First-principles data

r2SCAN+SOC run on (11-20) ZrAuGa surface (P6_3mc), 6.5 Å film finished: E_vac − EF = 4.6 eV
DFT-PBEsol run on Sc2Ag3 (I4/mmm), point defect Cu_{Ag} (next to 9 Ag and 5 Sc), 1 in 15 finished: energy of substitution = 0.2 eV